DFT results

Crystal, Space group, Case, Method, Cell volume per atom [Å³ per atom]
zinc blende hafnium carbide, -, 8 GPa, PET-MAD-S 1.6+D3(BJ) (machine-learned potential), 15.0
WSeTe, "P3m1, no. 156", 2 GPa, PBE+D3(BJ), 21.2
FeSi-type cobalt monosilicide, -, -, r2SCAN, 10.5
In7AlN6Sb2, Pm, -, PET-OMat-S (machine-learned potential), 20.1
Sr2CrSnO6, Fm-3m, -, PBEsol, 12.2
MgZnO2, P3m1, +2% biaxial strain in the (0001) plane, LDA, 11.6
TlRbSn₂I₆ (thallium rubidium tin iodide), "P4/mmm, no. 123", -, PBE+D3(BJ), 47.2
RuIrCuAl intermetallic, "P4mm, no. 99", -, SevenNet-l3i5 (machine-learned potential), 13.5
Ta₂WCN₂, "Pm, no. 6", -, PET-MAD-S 1.6 (machine-learned potential), 11.4
CaAg₃ intermetallic, "I4/mmm, no. 139", -, PET-MAD-S 1.6 (machine-learned potential), 20.3
Li₈WO₆ (lithium tungsten oxide), "R-3, no. 148", -, MACE-MPA-0 (machine-learned potential), 9.1
Hf₄CN₂, "Cmme, no. 67", -1.6% biaxial strain parallel to (001), PBEsol, 13.0